Calculated properties

crystal & space group & functional & remark & excess enthalpy over a mechanical mixture of P$\bar{6}$m2 TiO and P$\bar{6}$m2 TiSe [meV per atom] \\
\hline
O5 Se1 Ti6 & P$\bar{6}$2m, No. 189 & LAK & doubtful: it includes the strain energy of another functional's geometry & 238.0 \\
O1 Se5 Ti6 & P$\bar{6}$2m, No. 189 & LAK & doubtful: it includes the strain energy of another functional's geometry & 169.1 \\